1. tetragonal AuFeV (I4mm, no. 107): r2SCAN (remark: metallic, and in good metals electrons carry most of the heat) bulk over shear modulus 2.13, longitudinal sound speed 4.56 km/s, transverse sound speed 2.45 km/s, mean sound speed 2.74 km/s, Debye temperature 333 K, minimum lattice thermal conductivity 0.88 W/(m K)
2. monoclinic PtCd2K3O6 (C2/m, no. 12): r2SCAN theoretical band gap 0.00 eV
3. tetragonal Sn8NiSr2 (P4/mmm, no. 123): r2SCAN states at the Fermi level 0.39 per eV per atom
4. Na3LuSi2O7 (P63/m): HSE06 theoretical band gap 5.68 eV
5. monoclinic InMg5Sc4 (C2/m, no. 12): r2SCAN net moment 0.03 μB/atom
6. triclinic MnSb3P6O24 (P1, no. 1): r²SCAN+U sizes of spin moments (with spin-orbit coupling, Mn) 3.37 μB, net spin moment (with spin-orbit coupling) 4.00 μB per formula unit
7. YRh4In (F-43m): r2SCAN mean Bader basin volume (Y) 14.0 Å³, mean Bader basin volume (Rh) 17.5 Å³, mean Bader basin volume (In) 17.9 Å³
8. LiLa2OsO6 (P21/c): r²SCAN shifted to the HSE06 gap refractive index at long wavelengths 2.23, electronic permittivity 4.99, refractive index at 589 nm 2.35, birefringence at long wavelengths 0.055, birefringence at 589 nm 0.102, onset of direct absorption at 1 per μm 2.69 eV
9. monoclinic AcBa2KO4 (P2/m, no. 10): r2SCAN hole mass (at 3° from [10−1]) 0.44 m_e, hole mass (along b) 5.5 m_e, hole mass (at 4° from [101]) 6.4 m_e
10. Na8Sb2S (C2/m): r²SCAN+rVV10 mean Bader charge (Na) 0.79 e, mean Bader charge (Sb) -2.29 e, mean Bader charge (S) -1.73 e
11. NaTl3Cu4Te2O12 (C2/m): r²SCAN shifted to the HSE06 gap refractive index at long wavelengths 2.11, electronic permittivity 4.44, refractive index at 589 nm 2.19, birefringence at long wavelengths 0.191, birefringence at 589 nm 0.237, Abbe number 17
12. orthorhombic IrRhMoNb (Pmmm, no. 47): r2SCAN interband ε2 (0.5 eV) 38, interband ε2 (0.75 eV) 22, interband ε2 (1 eV) 22, interband ε2 (1.25 eV) 25, interband ε2 (1.5 eV) 26, interband ε2 (2 eV) 33
13. cubic MgNa6Br8 (Fm-3m, no. 225): r²SCAN+rVV10 mean Bader basin volume (Na) 9.4 Å³, mean Bader basin volume (Mg) 6.1 Å³, mean Bader basin volume (Br) 41.6 Å³
14. tetragonal Bi4PtPd3Sr2 (P-4m2, no. 115): r²SCAN+rVV10 energy of formation -0.62 eV/atom
15. monoclinic Ag2Mg3Sr2 (C2/m, no. 12): r2SCAN energy of formation -0.21 eV/atom
16. cubic CuCo4Nb (F-43m, no. 216): r2SCAN nearest neighbours (Co–Co) 2.34 Å, nearest neighbours (Co–Cu) 2.75 Å, nearest neighbours (Nb–Co) 2.75 Å
17. monoclinic Sn3Mg2O8 (C2/m, no. 12): r2SCAN energy above hull 90 meV/atom, cohesive energy 4.89 eV/atom, density 5.47 g/cm³, formation energy with spin-orbit coupling -2.119 eV/atom
18. monoclinic BiLa6Sb2As3 (C2/m, no. 12): r²SCAN+rVV10 quadrupole coupling size (Sb) 1.42 MHz, highest NQR line (Sb) 0.392 MHz
19. triclinic IrKH2Cl8 (P-1, no. 2): r²SCAN+rVV10 hole mass (at 5° from b) 4.1 m_e, hole mass (at 7° from the normal to the ab plane) 12 m_e, hole mass (at 4° from the normal to the bc plane) 19 m_e
20. Ba2GaAl3 (Pmm2): r2SCAN states at the Fermi level 0.43 per eV per atom
21. tetragonal BeIrAcN (P4/nmm, no. 129): r2SCAN interband ε2 (0.5 eV) 29, interband ε2 (0.75 eV) 17, interband ε2 (1 eV) 13, interband ε2 (1.25 eV) 13, interband ε2 (1.5 eV) 11, interband ε2 (2 eV) 9.6
22. monoclinic Nb3Ta2Ti (C2/m, no. 12): r2SCAN permittivity at 633 nm (ε1) -5.0, permittivity at 633 nm (ε2) 11
23. monoclinic Zr4Sr4O11 (Pm, no. 6): r²SCAN shifted to the HSE06 gap refractive index at 589 nm (at 19° from c) 1.94, refractive index at 589 nm (at 19° from a) 2.01, refractive index at 589 nm (along b) 2.48
24. CsCoFe2Cl8 (P-1): r2SCAN mean spins with what they induce (Co) 2.86 μB, mean spins with what they induce (Fe) 4.42 μB